First-principles data

| compound | space group | method | result |
|---|---|---|---|
| Rb2PtUO6 | Fm-3m | r²SCAN | n-type DOS effective mass 43 mₑ; effective density of states in the conduction band at 300 K 7.2e+21 cm⁻³; energy separation between the two lowest conduction bands 0.24 eV; effective mass (holes) 1.3 mₑ; DOS effective mass m*_DOS (holes) 7.9 mₑ; valence band effective density of states Nv at 300 K 5.6e+20 cm⁻³ |
| YPd3Zn9 | C2/m | r²SCAN | unscreened plasma frequency 4.38 eV; square root of the mean-square Fermi velocity 5.63 ×10⁵ m/s; ρλ 15.8 ×10⁻¹⁶ Ω m²; ħω_p,min 3.92 eV; largest principal value of ωp 4.78 eV; resistivity–mean free path product along the best axis 13.9 ×10⁻¹⁶ Ω m² |
| Sm2AlGe3 | Pnma | r²SCAN | unscreened plasma frequency 2.54 eV; square root of the mean-square Fermi velocity 3.70 ×10⁵ m/s; ρλ 30.7 ×10⁻¹⁶ Ω m²; ħω_p,min 1.86 eV; largest principal value of ωp 3.29 eV; resistivity–mean free path product along the best axis 18.5 ×10⁻¹⁶ Ω m² |
| MgPt9Al2 | P4/mmm | r²SCAN | shear modulus μ 93.2 GPa; elastic modulus (E) 247 GPa; Poisson's ratio 0.32; density 17.1 g/cm3; B 232 GPa; universal anisotropy factor AU 0.44 |
| K5OsO6 | C2/m | r²SCAN | occupation n_3p per K atom 5.9; occupied K 3p band center relative to the valence band maximum -13.92 eV; occupation n_5d per Os atom 4.8; occupied Os 5d band center relative to the valence band maximum -6.13 eV; occupation n_2p per O atom 5.0; occupied O 2p band center relative to the valence band maximum -3.21 eV |
| C19H18O3 | P-1 | r2SCAN+rVV10 | Bader volume averaged over C sites 10.3 Å^3; Bader volume averaged over H sites 6.6 Å^3; Bader volume averaged over O sites 15.1 Å^3 |
| SrMg5Zn2 | Immm | r²SCAN | width of the photon-energy range with hyperbolic dispersion 0.00 eV; average interband dielectric loss factor ε″ over the 800–2500 nm band 35 |
| Cs3Ge2Cl9 | P3m1 | r2SCAN + spin-orbit coupling | Eg (r2SCAN+SOC) 1.76 eV |